When BiIr₂Te₃ in P-3m1 is calculated with r2SCAN, intrinsic part, bands filled at 300 K, the intrinsic spin Hall conductivity calculated with r²SCAN is 448 ħ/e S/cm and the unconventional spin Hall conductivity (r²SCAN, spin polarisation along the spin flow) is 85 ħ/e S/cm.
We ran r2SCAN, intrinsic part, bands filled at 300 K on LaBiS in P4/nmm and found that its intrinsic spin Hall conductivity calculated with r²SCAN is 120 ħ/e S/cm and its unconventional spin Hall conductivity (r²SCAN, spin polarisation along the spin flow) is 10 ħ/e S/cm.
We ran r2SCAN, intrinsic part, bands filled at 300 K on CdBi₂ in Pa-3 and found that its intrinsic spin Hall conductivity calculated with r²SCAN is 859 ħ/e S/cm.
When OsGe₂ in C2/m is calculated with r2SCAN, intrinsic part, bands filled at 300 K, the intrinsic spin Hall conductivity calculated with r²SCAN is 11 ħ/e S/cm and the unconventional spin Hall conductivity (r²SCAN, spin polarisation along the spin flow) is 22 ħ/e S/cm.
When Ta₃NbTe₈ in P-3m1 is calculated with r2SCAN, intrinsic part, bands filled at 300 K (remark: without its moments), the intrinsic spin Hall conductivity calculated with r²SCAN is -233 ħ/e S/cm and the unconventional spin Hall conductivity (r²SCAN, spin polarisation along the spin flow) is 179 ħ/e S/cm.
When PaIrSn in F-43m is calculated with r2SCAN, intrinsic part, bands filled at 300 K, the intrinsic spin Hall conductivity calculated with r²SCAN is 15 ħ/e S/cm and the unconventional spin Hall conductivity (r²SCAN, spin polarisation along the spin flow) is 0 ħ/e S/cm.
When Pt₅ZnAs in P4/mmm is calculated with r2SCAN, intrinsic part, bands filled at 300 K, the intrinsic spin Hall conductivity calculated with r²SCAN is 332 ħ/e S/cm and the unconventional spin Hall conductivity (r²SCAN, spin polarisation along the spin flow) is 36 ħ/e S/cm.
When Ta₁₁Al₄ in P4₂/mnm is calculated with r2SCAN, intrinsic part, bands filled at 300 K, the intrinsic spin Hall conductivity calculated with r²SCAN is -433 ħ/e S/cm and the unconventional spin Hall conductivity (r²SCAN, spin polarisation along the spin flow) is 30 ħ/e S/cm.